According to PET-OMat-S (machine-learned potential), monoclinic ordered Sn$_{0.25}$Ge$_{0.75}$C in Cm has an enthalpy of formation of 0.6 eV per atom.
According to r²SCAN+D3(BJ)-ATM, wurtz-stannite copper zinc silicon sulfide (remark: doubtful: it includes the strain energy of another functional's geometry) has an enthalpy of formation of -0.7 eV per atom.
At the r2SCAN meta-GGA level, tetragonal CrMoB in P4/nbm shows an enthalpy of formation of -0.2 eV per atom.
At the HSE06 hybrid DFT level, ThRuSi3 in I4mm (remark: doubtful: it includes the strain energy of another functional's geometry) shows an enthalpy of formation of -0.8 eV per atom.
Measurements on Hf2Si (I4/mcm) find a formation enthalpy of -190 kJ/mol (298 K). At the r2SCAN meta-GGA level, Hf2Si in I4/mcm shows an enthalpy of formation of -0.8 eV per atom.
According to r2SCAN meta-GGA, Ca5As4P4 in C2/m has an enthalpy of formation of -1.1 eV per atom.
According to PET-OMat-S (machine-learned potential), tetragonal Ti$_{4}$NbCo$_{5}$ in P4/mmm has an enthalpy of formation of -0.3 eV per atom.
At the MS0 level, orthorhombic Nb$_{3}$TaC$_{3}$ in Cmcm (remark: doubtful: it includes the strain energy of another functional's geometry) shows an enthalpy of formation of -0.5 eV per atom.
At the DFT (PBEsol) level, orthorhombic KTl$_{2}$F$_{7}$ in Cmmm shows an enthalpy of formation of -2.0 eV per atom.
At the SevenNet-l3i5 (machine-learned potential) level, orthorhombic K$_{2}$CuVS$_{4}$ in Fddd shows an enthalpy of formation of -1.0 eV per atom.
According to DFT (PBEsol), rhombohedral K$_{2}$FeRuO$_{6}$ in R$\bar{3}$m has an enthalpy of formation of -1.3 eV per atom.
At the optPBE-vdW level, ZrNbMn2 in P4/mmm (remark: doubtful: it includes the strain energy of another functional's geometry) shows an enthalpy of formation of -0.1 eV per atom.
At the r²SCAN+rVV10 level, triclinic Ge$_{2}$ZrSnS$_{2}$Se$_{6}$ in P1 shows an enthalpy of formation of -0.6 eV per atom.
According to rVV10, a sheet of Ta5Te2 in I4/mmm (1 layer) has an enthalpy of formation of -0.1 eV per atom.
According to HSE06 hybrid DFT, rhombohedral Mo$_{2}$O$_{3}$ (molybdenum(III) oxide) in R$\bar{3}$c (remark: doubtful: it includes the strain energy of another functional's geometry) has an enthalpy of formation of -1.7 eV per atom.
According to AM05, monoclinic SrAu$_{8}$Ag$_{3}$ in Cm (remark: doubtful: it includes the strain energy of another functional's geometry) has an enthalpy of formation of -0.2 eV per atom.
According to HSE06 hybrid DFT, tetragonal LiCu$_{3}$Cl$_{4}$ in I$\bar{4}$2m has an enthalpy of formation of -1.0 eV per atom.
At the DFT-LDA level, tetragonal HfCoSi in I4/mmm (remark: doubtful: it includes the strain energy of another functional's geometry) shows an enthalpy of formation of -0.9 eV per atom.
According to rev-vdW-DF2, monoclinic GaAl$_{7}$P$_{7}$As in Cm has an enthalpy of formation of -0.6 eV per atom.
At the DFT (PBEsol) level, PdAuIn4 in P4/mmm shows an enthalpy of formation of -0.3 eV per atom.
At the r2SCAN meta-GGA level, a sheet of Nb5Se2 in I4/mmm (1 layer) (remark: doubtful: it includes the strain energy of another functional's geometry) shows an enthalpy of formation of -0.5 eV per atom.
According to r2SCAN meta-GGA, orthorhombic ordered Ba$_{0.5}$Ca$_{0.5}$O in Pnma has an enthalpy of formation of -2.9 eV per atom.
At the r²SCAN+D4 level, CdGa4Bi4S in R3m shows an enthalpy of formation of -0.1 eV per atom.